DFT results

BiB₃O₆ (space group Pca2₁, no. 29) was studied in DFT-r2SCAN, where its n(O 2p) per atom summed over filled states equals 4.9 and its centre of gravity of the occupied O 2p states with respect to the top of the valence band equals -3.61 eV.